Compound & Space group & Case & Method & Remark & Surface formation energy [J m-2] \\
\hline
(11-20)-oriented SrPtAs surface & P-6m2, no. 187 & 6.4 Å thick film & HSEsol & doubtful: it includes the strain energy of another functional's geometry & 1.12 \\
(010)-oriented Cd$_4$HgS$_3$Te$_2$ surface & Cm, no. 8 & 6.5 Å thick film & HISS & doubtful: it includes the strain energy of another functional's geometry & 0.33 \\
(110)-oriented Sr$_4$Mg$_5$La surface & P4/mmm, no. 123 & 8.6 Å thick film & HSE12s & doubtful: it includes the strain energy of another functional's geometry & 0.54 \\
(100)-oriented Ba$_2$SrB$_2$O$_6$ surface & C2/m, no. 12 & 8.5 Å thick film & HSE & - & 0.77 \\
(001)-oriented ZrNi$_4$P$_2$ surface & P4$_2$/mnm, no. 136 & 5.3 Å thick film & HSE & doubtful: it includes the strain energy of another functional's geometry & 2.11 \\
(010)-oriented monoclinic RhBi$_2$ surface & - & 6.8 Å thick film & WC & doubtful: it includes the strain energy of another functional's geometry & 0.91 \\
(11-20)-oriented Zn$_3$S$_2$Te surface & P3m1, no. 156 & 4.0 Å thick film & HSE & - & 0.21 \\
(110)-oriented RhCo$_2$Ni$_2$Al$_5$ surface & P4/mmm, no. 123 & 4.0 Å thick film & HSE & doubtful: it includes the strain energy of another functional's geometry & 1.81 \\
HfZrSn & Pnma & (100) surface, 11.7 Å film & HISS+SOC & doubtful: it includes the strain energy of another functional's geometry & 1.85 \\
(11-20)-oriented Ru$_2$PtAg surface & R3m, no. 160 & 5.4 Å thick film & PET-OMAD-S (machine-learned potential) & - & 2.39 \\
(001)-oriented Rh$_2$WO$_6$ surface & P4$_2$/mnm, no. 136 & 13.5 Å thick film & BLYP & doubtful: it includes the strain energy of another functional's geometry & 1.20 \\
(100)-oriented Rb$_3$AuI$_2$ surface & I4/mmm, no. 139 & 7.6 Å thick film & SOGGA & doubtful: it includes the strain energy of another functional's geometry & 0.18 \\
(11-20)-oriented PtPd$_3$ surface & P-6m2, no. 187 & 4.1 Å thick film & r2SCAN+D3(BJ)+SOC & doubtful: it includes the strain energy of another functional's geometry & 2.31 \\
(10-11)-oriented Pd$_3$Te$_4$ surface & R-3m, no. 166 & 10.5 Å thick film & GGA-PBEsol & - & 0.81 \\
LaPtPdIn & P63mc & (10-10) surface, 4.0 Å film & HSE & doubtful: it includes the strain energy of another functional's geometry & 1.34 \\
(110)-oriented La$_2$IrPd surface & P4/mmm, no. 123 & 5.0 Å thick film & GGA-PBEsol & - & 0.73 \\
(110)-oriented In$_2$SnSe surface & I-42d, no. 122 & 4.5 Å thick film & r²SCAN & - & 0.32 \\
(100)-oriented Ti$_2$RuSi$_2$ surface & P4/mbm, no. 127 & 9.2 Å thick film & N12 & doubtful: it includes the strain energy of another functional's geometry & 2.81 \\
(110)-oriented SrCaAuAl surface & Amm2, no. 38 & 6.2 Å thick film & GGA-PBEsol & - & 0.69 \\
(010)-oriented CuInGa$_3$ surface & P2$_1$/m, no. 11 & 7.8 Å thick film & SevenNet-0 (machine-learned potential) & - & 0.43 \\
(101)-oriented Nb$_5$WMn$_4$ surface & P4/mmm, no. 123 & 12.0 Å thick film & vdW-DF2 & doubtful: it includes the strain energy of another functional's geometry & 2.29 \\
(101)-oriented Sc$_5$AuAl$_4$ surface & P4/mmm, no. 123 & 9.9 Å thick film & DFT-LDA & doubtful: it includes the strain energy of another functional's geometry & 1.71 \\
Ti5VGa6 & Immm & (001) surface, 11.7 Å film & r²SCAN & - & 1.51 \\
(100)-oriented CoPdNi$_2$ surface & I-4m2, no. 119 & 5.4 Å thick film & PET-OMat-S (machine-learned potential) & - & 2.14 \\
(110)-oriented Ti$_3$Ru$_2$Cu surface & P4/mmm, no. 123 & 8.6 Å thick film & GGA-PBEsol & - & 2.40 \\
(11-20)-oriented Mg$_6$Pd$_2$Zn surface & P-3m1, no. 164 & 6.9 Å thick film & HISS & doubtful: it includes the strain energy of another functional's geometry & 0.87 \\
(100)-oriented La$_3$Ni$_7$Cu$_2$ surface & C2/m, no. 12 & 12.3 Å thick film & HSE & doubtful: it includes the strain energy of another functional's geometry & 1.28 \\
YLuS3 & Cmcm & (110) surface, 7.1 Å film & PET-MAD-S 1.6 (machine-learned potential) & - & 1.03 \\
(10-10)-oriented Cd$_3$SSe$_2$ surface & P6$_3$mc, no. 186 & 3.7 Å thick film & r²SCAN & - & 0.30 \\
scotlandite (PbSO$_3$) & - & (010) slab, 10.6 Å thick film & GGA-PBEsol & - & 0.36 \\
RhNbO4 & P2/c & (001) surface, 12.8 Å film & BLYP & doubtful: it includes the strain energy of another functional's geometry & 1.12 \\
(001)-oriented Y$_3$PSb$_2$ surface & I4/mmm, no. 139 & 8.9 Å thick film & MACE-MPA-0 (machine-learned potential) & - & 0.45 \\